Computed values

Q: What does harmonic transition-state theory on RPBE//rev-vdW-DF2 give for the reaction AlH3(N(CH3)3)* → AlH3* + N(CH3)3* on Rh(111) precovered with 9.9 F per nm² (cell cross-section 1.01 nm^2) (remark: any barrier to entering the layer is left out; may be too fast, as any rise to the separated fragments isn't counted)?
A: The log10 of the reactive uptake coefficient at 300 °C, excluding site blocking by the layer is -5.8.